When NiTc3 (Pm-3m) is calculated with r²SCAN, the formation energy is 0.00 eV per atom.
We ran PET-OMat-S (machine-learned potential) on TiHfGe2Si2 (C2) and found that its formation energy is -0.43 eV per atom.
When Bi2Te3 (R-3m) is calculated with r2SCAN+D3(BJ) (remark: doubtful: it includes the strain energy of another functional's geometry), the formation energy is -0.25 eV per atom. In the lab, it shows a formation enthalpy of -78.24 kJ/mol (298 K).
We ran PBE on R-Nb2O5 (C2/m) and found that its formation energy is -2.70 eV per atom. Experiment gives Nb2O5 (phase not stated) a formation enthalpy of -1945.4 kJ/mol.
When monoclinic Cu2GeS3 (Cc) is calculated with LDA (remark: doubtful: it includes the strain energy of another functional's geometry), the formation energy is -0.44 eV per atom. As measured, it has a formation enthalpy of -0.3691 eV/atom (298 K, EMF).
We ran PBE on HfZr3 (P63/mmc) and found that its formation energy is 0.00 eV per atom.
When AuInCa4N2 (Amm2) is calculated with PET-OMAD-S (machine-learned potential), the formation energy is -0.79 eV per atom.
When FeB-type LaSi (Pnma) is calculated with PBE+D4 (remark: doubtful: it includes the strain energy of another functional's geometry), the formation energy is -0.76 eV per atom. As measured, it has a formation enthalpy of -130 kJ/mol, or -0.65 eV/atom (298 K).
We ran PET-OMAD-S+D3(BJ) (machine-learned potential) on ordered In0.5Ga0.5N (P3m1) and found that its formation energy is -0.30 eV per atom.
We ran LAK on ordered Ge1.5Si1.5N4 (C2) (remark: doubtful: it includes the strain energy of another functional's geometry) and found that its formation energy is -0.61 eV per atom.
We ran SevenNet-0 (machine-learned potential) on a freestanding sheet of WNbTe4 (Pmn2_1) (1-layer) (remark: doubtful: it includes the strain energy of another functional's geometry) and found that its formation energy is -0.34 eV per atom.
We ran optB88-vdW on ordered Ga0.8Al0.2As (R3m) (remark: doubtful: it includes the strain energy of another functional's geometry) and found that its formation energy is -0.40 eV per atom.